Simulation summary

When gaseous P(NH2)(OtBu)2⁺ (doublet, cation of: aminobis(tert-butoxy)phosphine) is calculated with ωB97X-D3(BJ), the stockholder (Hirshfeld) charge on P is 0.52 e, the Hirshfeld charge of the amido ligand is 0.15 e, the Hirshfeld charge on each tert-butoxo ligand is 0.16 e, the unpaired spin population on phosphorus from Hirshfeld analysis is 0.54, the Hirshfeld spin on NH2 is 0.17 and the Hirshfeld spin population on each tert-butoxo ligand is 0.14.